DFT results

[DFT-r2SCAN] Hf0.5Zr0.5O2 (Pca2₁) doped with Ti at 12.5% of the cation sublattice, (001) film at -2% biaxial strain, one quasi-random Hf14Zr14Ti4O64 cell, single domain, axis 1 the long one and 3 along the polarization as counted from fluorite (remark: not checked against measurements): C11 = 403 GPa, C22 = 396 GPa, C33 = 406 GPa, C23 = 140 GPa, C13 = 110 GPa, C12 = 167 GPa
[DFT-HSE06] orthorhombic hafnium(IV) oxide [No. 29], pair made of a substitutional magnesium impurity at the hafnium site and a substitutional magnesium impurity at the hafnium site, charge -1, spin 1/2, about C1 symmetry, nucleus: Hf with 7 O at 2.04 to 2.30 Å, 2.3 Å from the atom with the most spin (remark: this charge is never the stable one; the electron may be partly the host's own): ∫(ρ↑ − ρ↓) dV over the atom's Voronoi cell = -0.005 electrons, N_d↑ − N_d↓ in the atom's PAW sphere = -0.005 electrons
[PBEsol ΔSCF on r2SCAN+rVV10 geometries] C-type (bixbyite) In2O3(111) without adsorbates, F atom (bonded to 2 In of the surface) of reacted F2 (split into 2 × F (on In)), coverage 0.56 per nm² (remark: its lab check passed, but had no case like this; other products may be lower): E_B(F 1s) (adsorbate-free surface E_vac = 0, calibrated to one experimental line) = 688.82 eV
[rev-vdW-DF2] the reaction SiH3N(CH3)2* → SiH2N(CH3)2* + H* on Si-terminated tetragonal WSi2(112) precovered with 14.5 Si per nm², 1.24 nm² cell (remark: this method missed its lab check on clean surfaces' barriers; the search may have missed a lower arrangement of the layer): activation barrier relative to the adsorbed reactant = 0.75 eV, apparent activation energy relative to the gas-phase reactant = -0.39 eV
[LAK on r2SCAN geometries] amorphous mixed oxide of indium, gallium and zinc in the atomic proportions 2:3:1, In atom (bonded to 5 O; 2.86 Å from the defect) at an O vacancy holding one H (charge +1; as H on metal; the missing O was bonded to 2 In, 1 Ga and 1 Zn; nearest metals Ga at 2.1 Å, In at 2.2 Å, Zn at 2.3 Å, In at 2.9 Å and Ga at 3.5 Å) (remark: such values missed their lab check, which had only other elements; a learned potential made the glass): ¹¹⁵In NQCC (C_Q) = 190 MHz
[r2SCAN on HSE06 geometries] monoclinic zirconium(IV) oxide, pair made of a substitutional gallium impurity at the zirconium site and a substitutional silicon impurity at the zirconium site, charge 0, spin 1/2, about C1 symmetry, nucleus: O with 1 Si at 1.66 Å and 2 Zr at 2.22 to 2.80 Å, 2.13 Å from the atom with the most spin (remark: a lower, rearranged state exists; in a test radical the isotropic part was over 25% off the all-electron value): ¹⁷O isotropic hyperfine coupling constant = -87.1 MHz, ¹⁷O anisotropic hfi parameter (A∥ − a)/2 = -62.4 MHz
[RPBE on rescaled r2SCAN geometries] cubic tantalum(III) nitride [No. 225], freestanding nanowire (growth direction [100], diameter 0.43 nm), 6 atoms per repeat, as Ta3N3 (remark: not checked against measurements): energy ΔE above the bulk crystalline phase (T = 0 K) = 1.009 eV per atom, excess energy normalized by the nominal surface area at 0 K = 1.61 J m⁻²
[ωB97M-V/C-PCM//B3LYP-D4] the aqueous cleavage of the Si-N bond of Si(NHSiH3)2(NH2)-NH2 (a cluster model of silicon nitride) by H3PO4, 3 further explicit waters, etchant at 1 mol/L, associative path (remark: this method missed its lab check): relative Gibbs energy of intermediate 1 (adduct, 25 °C, separated reactants = 0) = -31.8 kJ mol⁻¹, free energy of the second transition state (2 hydrogen transfers) with respect to the isolated reactants at 25 °C = -18.8 kJ mol⁻¹, ΔG(separated reactants → adduct Int2) at 25 °C = -36.5 kJ mol⁻¹, ΔG(separated reactants → Si-N cleavage TS3) at 25 °C = -28.5 kJ mol⁻¹
[ωB97M(2) with measured sublimation enthalpies] reaction Cu(P(CH3)3)Cp(g) + 1/3 (CH3)2NNH2(g) → Cu(s) + CpH(g) + P(CH3)3(g) + 1/3 CH3NCH2(g) + 1/6 N2(g) (remark: the same calculation in ωB97M-V missed its lab check): enthalpy change of the reaction at 298 K = 0.31 eV
[DFT-r2SCAN] hexagonal titanium disilicide [No. 180], decohesion between adjacent (0001) planes, C40 structure, cut between atomic planes 2.19 Å apart, with Ti and Si outermost on both sides: tensile stress across the cleavage plane when rigidly opened by 1.05 Å = 19.4 GPa, tensile stress across the cleavage plane when rigidly opened by 1.4 Å = 11.0 GPa, tensile stress across the cleavage plane when rigidly opened by 1.9 Å = 4.47 GPa, tensile stress across the cleavage plane when rigidly opened by 2.6 Å = 1.53 GPa, tensile stress across the cleavage plane when rigidly opened by 3.6 Å = 0.38 GPa
[r2SCAN+rVV10] OH-terminated α-cristobalite SiO2(101) with 4.9 single Si-OH groups per nm², band of the O-H stretch of hydrogen-bonded OH bonded to Si (one mode per cell) at the reacting site after the step Hf-O-H* + SiMe3(NMe2) → Hf-O-SiMe3* + HNMe2 (earlier: HfCl4 binds at O-H and loses Cl as HCl, then H2O replaces the grafted group's Cl with OH, releasing HCl (three times)), 1.6 nm² cell (remark: such values missed their lab check in r2SCAN+rVV10; the product may have lower forms; rough for a hydrogen-bonded group): ν_anh (Morse estimate) = 3177 1/cm
[r2SCAN-D4/SMD//B3LYP-D4] wet-etch step in which H3PO4 in water breaks the Ge-O bond of Ge(OH)2F-OSiH3 (cluster model of the oxide formed on SiGe), 3 further explicit waters, etchant at 1 mol/L, associative path (remark: this method missed its lab check; the change with temperature is unreliable): base-10 logarithm of the per-bond Eyring rate in s⁻¹ at 80 °C and an etchant concentration of 1 mol L⁻¹ = 4.4
[HSE06 on r2SCAN geometries] gallium zinc oxide (amorphous, 5 Ga per 1 Zn), Ga atom (bonded to 4 O at 1.81 to 1.91 Å), defect-free, quenched sample 6 (remark: such values missed their lab check; a learned potential made the glass): ⁷¹Ga QCC (C_Q) = 27.0 MHz
[PBEsol on rescaled r2SCAN geometries] cubic ruthenium monoaluminide [No. 221], freestanding nanowire (growth direction [110], diameter 1.83 nm), 84 atoms per repeat, as Al42Ru42 (remark: not checked against measurements): energy ΔE above the bulk crystalline phase (T = 0 K) = 0.516 eV per atom, excess energy normalized by the nominal surface area at 0 K = 2.87 J m⁻²
[B3LYP-D4/C-PCM with no outer waters] monoanion [WF3(OH)2(H2O)]⁻ in water solution, octahedral, triplet (remark: a species may have a lower form): largest harmonic vibrational wave number ν̃ = 3781 1/cm
[RPBE//rev-vdW-DF2] W(s) growth from the gas-phase reactants WBr5 + 5 SiH(CH3)3 with 5 SiBr(CH3)3 and 5/2 H2 as gaseous by-products (remark: this method missed its lab check, putting depositions too far uphill): ΔE_rxn (electronic) = -3.61 eV, Gibbs free energy change at 200 °C for gaseous reactants and products each at 1 bar = -4.30 eV, Gibbs free energy change at 300 °C for gaseous reactants and products each at 1 bar = -4.42 eV, Gibbs free energy change at 400 °C for gaseous reactants and products each at 1 bar = -4.56 eV